According to DFT (r2SCAN), a Ga atom (neighbours O at 1.84, 1.85, 1.89 and 2.02 Å; nearest metal Zn at 2.78 Å; 2.25 Å from the defect) at an O vacancy with one H 4.1 Å away (charge 0; as H on metal; the missing O was bonded to 1 In and 2 Ga; the metals nearest to the vacant site are In at 1.7 Å, Ga at 2.3 Å, Zn at 2.3 Å, Zn at 3.8 Å and Ga at 3.8 Å) in a-InGaZnO₄ (low density, 4.75 g/cc) (remark: a learned potential made the glass; this form is never the stable one in HSE06) has a s-orbital spin population in the atom's PAW sphere of 0.002 electrons, a l = 1 projected spin population in the atom's PAW augmentation sphere of 0.013 electrons and a spin-up minus spin-down d occupation in the atom's PAW sphere of 0.011 electrons.
According to HSE06 on r2SCAN geometries, an O atom (neighbours Zn at 1.98 Å (which has 5 O), Zn at 2.03 Å (3 O), Ga at 2.05 Å (5 O), In at 2.09 Å (4 O); 2.38 Å from the defect) at an O vacancy with one H 4.7 Å away (charge 0; as H on metal; the missing O was bonded to 1 In and 2 Zn; the metals nearest to the vacant site are In at 1.6 Å, Zn at 2.2 Å, Zn at 2.4 Å, Zn at 3.1 Å and Ga at 3.4 Å) in a-In–Ga–Zn–O with cation ratio In:Ga:Zn = 1:1:2 (remark: a learned potential made the glass; it may ionize in a larger cell; this form is never the stable one in HSE06) has a s-orbital spin population in the atom's PAW sphere of 0.006 electrons and a l = 1 projected spin population in the atom's PAW augmentation sphere of 0.081 electrons.